First-principles data

According to r²SCAN, V_Sr[0] in F6 Sn1 Sr1 (R-3, rhombohedral) (32 atoms per supercell) has a net spin moment of the cell of 2 μB and a largest spin moment on one atom of 0.266 μB. According to BEEF-vdW, SrMg6Ge2 (P4/mmm) has a density of states within about 0.4 eV of the Fermi level of 0.351 states/eV per atom. According to r²SCAN, the Hg2 Mg1 Te5 Zn2 (100) surface (I-4m2, tetragonal) (slab thickness = 4.5 Å) has an ionization energy of 5.29 eV. At the r²SCAN level, a free-standing 2D crystal of 1T-cobalt diselenide (2-layer) shows a density of states within about 0.2 eV of the Fermi level of 0.615 states/eV per atom. At the r²SCAN level, Cu_Rh in Bi1 In1 Rh1 (F-43m, cubic) (substituted fraction x = 1/8) shows a density of states within about 0.4 eV of the Fermi level of 0.402 states/eV per atom. According to r2SCAN+rVV10, Cu21 Ge1 Si2 (Immm, orthorhombic) has a formation energy of -0.03 eV/atom. At the HSE03 level, Ge_i[0] in Ge5 La8 Sn1 (I-4, tetragonal) (28 atoms per supercell) shows a density of states within about 0.4 eV of the Fermi level of 0.400 states/eV per atom. At the r²SCAN level, the Ga2 Mg1 Ni2 Y1 (10-10) surface (P-3m1, trigonal) (slab thickness = 3.6 Å) shows a mean distance to the nearest neighbour of 2.452 Å, a distance between the film's outermost nuclei of 2.759 Å and a shortest distance between two atoms of 2.270 Å. According to HSE06, F_O in Cs3 O4 Pt1 (I4/mmm, tetragonal) (substituted fraction x = 1/16) (remark: doubtful: the cells may differ in a second way, such as a distortion that only some of them made, so their differences needn't come from the stated change) has a substitution energy of -3.90 eV. According to PET-MAD-S 1.6 (machine-learned potential), Hg_Ag in Ag2 Mg4 Pd1 (R-3m, rhombohedral) (substituted fraction x = 1/8) has a substitution energy of -0.11 eV. According to r²SCAN, NbMoWPt2Si6 (Cm) has a bulk modulus of 196 GPa. At the SCAN level, Co1 Si1 Ti1 (P-62m, hexagonal) shows a theoretical band gap of 0.00 eV. According to PBEsol, the arsenopyrite-type FeAsSe (110) surface (slab thickness = 11.8 Å) (remark: doubtful) has an ionization energy of 4.85 eV. According to r²SCAN, V_O[0] in Cs1 O6 Te2 (Fd-3m, cubic) (36 atoms per supercell) has a density of states within about 0.4 eV of the Fermi level of 0.044 states/eV per atom. At the TM level, a sheet of TaSe2 (Cmce) (1 layer) (remark: doubtful: it includes the strain energy of another functional's geometry) shows a formation energy of -0.80 eV/atom. According to optB88-vdW, Rh_Co in Co2 La2 Mg1 (P4/mbm, tetragonal) (substituted fraction x = 1/12) (remark: doubtful: it includes the strain energy of another functional's geometry) has a substitution energy of -0.52 eV. At the HSE06 level, the (100) surface of SrPdRuGe2 (I-4m2) (8.4 Å film) shows a work function of 3.83 eV. According to r²SCAN, Eu_Ba in SrSi2-type barium disilicide (substituted fraction x = 1/8) has a net spin moment of the cell of 7 μB and a largest spin moment on one atom of 6.937 μB. At the HSE06 level, the Cu1 Rb2 S4 V1 (010) surface (Fddd, orthorhombic) (slab thickness = 6.6 Å) shows a mean distance to the nearest neighbour of 2.422 Å, a distance between the film's outermost nuclei of 5.054 Å and a shortest distance between two atoms of 2.123 Å. According to HSE06, V_Rh[0] in Ca2 Rh1 (I4/mcm, tetragonal) (24 atoms per supercell) has a density of states within about 0.4 eV of the Fermi level of 0.455 states/eV per atom. At the HSE06 level, V_Fe[0] in Ba3 Fe2 O9 Sr1 (P-3m1, trigonal) (45 atoms per supercell) (remark: not the ground state) shows a theoretical widest gap near the Fermi level of 0.710 eV, a theoretical gap between filled and empty levels of 0.353 eV, a net spin moment of the cell of 20 μB and a largest spin moment on one atom of 2.788 μB. According to r2SCAN+rVV10, the Fe1 La2 O6 Sn1 (11-20) surface (R-3, rhombohedral) (slab thickness = 5.8 Å) (remark: not the ground state) has an electron affinity of 3.92 eV. At the r2SCAN+SOC level, Zr_Hf in Hf2 Rh1 V3 (R-3m, rhombohedral) (substituted fraction x = 1/8) (remark: doubtful: the average over energy may be far from the value at the Fermi level itself, and can even change the other way) shows a density of states within about 0.4 eV of the Fermi level of 0.814 states/eV per atom. At the HSE06 level, the (11-20) surface of Cs2NaFeH6 (P-3m1) (9.2 Å film) shows an electron affinity of 1.60 eV. According to HSE03, the Al1 As1 Ga2 Te3 (010) surface (Cm, monoclinic) (slab thickness = 4.1 Å) has an ionization energy of 5.92 eV. According to LDA, V_Hg[0] in Cd2 Hg1 Te4 Zn1 (Pm, monoclinic) (32 atoms per supercell) (remark: doubtful: the moment doesn't fit the electron count, so bands are partly filled on this k-mesh) has a net spin moment of the cell of 0.739 μB and a largest spin moment on one atom of 0.132 μB. At the r²SCAN level, the Al6 Ni1 Rh3 (11-20) surface (P3m1, trigonal) (slab thickness = 4.1 Å) shows a surface energy of 1.75 J/m2. At the PBEsol level, layered hexagonal MgMoN2 shows a theoretical band gap of 0.73 eV. At the GAM level, the Al2 La1 Sc2 (100) surface (P4/mbm, tetragonal) (slab thickness = 8.5 Å) shows a work function of 3.83 eV. At the r2SCAN+D3(BJ) level, a free-standing 2D crystal of Ca1 P1 S3 (C2/m, monoclinic) (2-layer) shows an electron affinity of 4.18 eV. According to r2SCAN+rVV10, Mn_Nb in C3 Mo2 Nb1 W3 (P3m1, trigonal) (substituted fraction x = 1/4) has a substitution energy of 1.82 eV. At the PBEsol level, Lu_Sc (next to 5 As and 1 Te) in As3 Sc4 Te1 (Cmmm, orthorhombic) (substituted fraction x = 1/16) shows a substitution energy of -0.06 eV.